{"compound": "a-InGaZnO4 (cooling rate 3 K/ps)", "system": "Zn atom (bonded to 4 O; 3.38 Å from the defect) at interstitial H (charge -1; as a hydroxyl; nearest metals Zn at 2.2 Å, In at 2.6 Å, Ga at 2.6 Å, In at 2.7 Å and In at 2.8 Å)", "method": "LAK on r²SCAN geometries", "remark": "such values missed their lab check; a learned potential made the glass; metals trap two of the electrons, and in HSE06 such forms are almost never as stable as charge +1; includes a lasting rearrangement of the glass", "quadrupole coupling C_Q of ⁶⁷Zn [MHz]": -20.4}